Computed values

Within r2SCAN, 3C-silicon carbide (+4.5% biaxial strain in the (111) plane, other dimensions held) is found to have a calculated band gap of 1.5 eV. As measured, unstrained SiC (cubic, F-43m) has a band gap of 2.39 eV (300 K).
Within PET-MAD-S 1.6 (machine-learned potential), MgCd2BeSe4 in Pm (remark: without LO-TO splitting) is found to have a highest zone-center phonon of 470 cm⁻¹.
LaMgPd₂Zn in I4̄m2 was studied in PET-MAD-S 1.6 (machine-learned potential), where its formation energy equals -0.7 eV per atom.
Within HSE06, VFe4AlSi2 in R-3m (-2.25% biaxial strain in the (10-10) plane, other dimensions held) (remark: without LO-TO splitting) is found to have a highest zone-center phonon of 439 cm⁻¹.